an adlayer of EtCp on Ni(111), 1.32 nm² cell / r2SCAN+rVV10//rev-vdW-DF2 (remark: not checked against measurements) / mean formation energy per adsorbate at 0.8 per nm², against CH4(g) and H2(g): 5.89 eV
an adlayer of MoCp on Mo/N-terminated β-Mo2N(001), 1.62 nm² cell / rev-vdW-DF2 (remark: not checked against measurements; lies above a mixture of thinner and denser layers in rev-vdW-DF2) / average formation energy per adsorbate at a coverage of 1.2 nm⁻², relative to bulk Mo and gas-phase CH4 and H2: 5.00 eV / average formation energy per adsorbate at a coverage of 2.5 nm⁻², relative to bulk Mo and gas-phase CH4 and H2: 4.87 eV
CH adlayer on Si-terminated C54-TiSi2(111), surface cell area 1.36 nm² / r2SCAN+rVV10//rev-vdW-DF2 (remark: not checked against measurements; the surface itself rearranges; at best metastable in rev-vdW-DF2) / mean formation energy per adsorbate at 12.5 per nm², against CH4(g) and H2(g): 1.78 eV
Rh/Rh(111), surface cell area 1.01 nm² / optB88-vdW//rev-vdW-DF2 (remark: not checked against measurements; lies above a mixture of thinner and denser layers in rev-vdW-DF2) / ΔEf per adsorbate at 4.0 nm^-2 vs. Rh(s), mean: 0.89 eV / ΔEf per adsorbate at 6.0 nm^-2 vs. Rh(s), mean: 0.71 eV / ΔEf per adsorbate at 7.9 nm^-2 vs. Rh(s), mean: 0.49 eV / ΔEf per adsorbate at 9.9 nm^-2 vs. Rh(s), mean: 0.40 eV / ΔEf per adsorbate at 11.9 nm^-2 vs. Rh(s), mean: 0.25 eV / ΔEf per adsorbate at 13.9 nm^-2 vs. Rh(s), mean: 0.14 eV
an adlayer of Al(CH3) on Al/Sc-terminated Al3Sc(111), 1.16 nm² cell / RPBE//rev-vdW-DF2 (remark: not checked against measurements; at best metastable in rev-vdW-DF2; a forced packing, past saturation) / average formation energy per adsorbate at a coverage of 11.2 nm⁻², relative to bulk Al and gas-phase CH4 and H2: 1.24 eV
an adlayer of SiCl on Si-terminated ZrSi2(021) (axes c < a < b), 0.92 nm² cell / rev-vdW-DF2 (remark: not checked against measurements) / adsorbate formation energy, averaged over all adsorbates at 8.7/nm², with respect to SiH4(g), HCl(g) and H2(g): -1.17 eV / adsorbate formation energy, averaged over all adsorbates at 9.8/nm², with respect to SiH4(g), HCl(g) and H2(g): -1.09 eV
SiH3-covered Si-terminated TiSi(210) surface (cell axes b < c < a), surface cell area 0.97 nm² / RPBE//rev-vdW-DF2 (remark: not checked against measurements; at best metastable in rev-vdW-DF2) / mean formation energy per adsorbate at 7.2 per nm², against SiH4(g) and H2(g): 0.03 eV
Al/Ru-terminated RuAl(110) with an adlayer of H atoms, surface cell area 1.01 nm² / RPBE//rev-vdW-DF2 (remark: not checked against measurements) / E_form per adsorbate (mean, 1.0 nm⁻², H2(g) reference): -0.53 eV / E_form per adsorbate (mean, 3.9 nm⁻², H2(g) reference): -0.57 eV / E_form per adsorbate (mean, 7.9 nm⁻², H2(g) reference): -0.58 eV / E_form per adsorbate (mean, 9.9 nm⁻², H2(g) reference): -0.51 eV / E_form per adsorbate (mean, 11.8 nm⁻², H2(g) reference): -0.47 eV / E_form per adsorbate (mean, 13.8 nm⁻², H2(g) reference): -0.43 eV
Si-terminated MnP-type RhSi(011) with an adlayer of CHC (axes b < a < c), surface cell area 1.58 nm² / optB88-vdW//rev-vdW-DF2 (remark: not checked against measurements; the surface itself rearranges) / mean formation energy per adsorbate at 6.3 per nm², against CH4(g) and H2(g): 3.69 eV / mean formation energy per adsorbate at 10.7 per nm², against CH4(g) and H2(g): 3.92 eV
an adlayer of atomic C on Mo/Si-terminated tetragonal MoSi2(110), 1.25 nm² cell / r2SCAN+rVV10//rev-vdW-DF2 (remark: not checked against measurements; the surface itself rearranges; lies above a mixture of thinner and denser layers in rev-vdW-DF2) / mean formation energy per adsorbate at 5.6 per nm², against CH4(g) and H2(g): 2.35 eV
SiH-covered Ru(10-11), surface cell area 0.93 nm² / r2SCAN+rVV10//rev-vdW-DF2 / mean formation energy per adsorbate at 1.1 per nm², against SiH4(g) and H2(g): -2.60 eV / mean formation energy per adsorbate at 4.3 per nm², against SiH4(g) and H2(g): -2.54 eV / mean formation energy per adsorbate at 7.6 per nm², against SiH4(g) and H2(g): -2.48 eV / mean formation energy per adsorbate at 8.6 per nm², against SiH4(g) and H2(g): -2.36 eV / mean formation energy per adsorbate at 9.7 per nm², against SiH4(g) and H2(g): -2.29 eV / mean formation energy per adsorbate at 11.9 per nm², against SiH4(g) and H2(g): -2.10 eV
θ-CuAl2(001) slab with Al termination and a CN adsorbate layer, surface cell area 1.46 nm² / rev-vdW-DF2 (remark: not checked against measurements; the surface itself rearranges) / adsorbate formation energy, averaged over all adsorbates at 4.1/nm², with respect to CH4(g), NH3(g) and H2(g): 2.20 eV / adsorbate formation energy, averaged over all adsorbates at 6.8/nm², with respect to CH4(g), NH3(g) and H2(g): 2.27 eV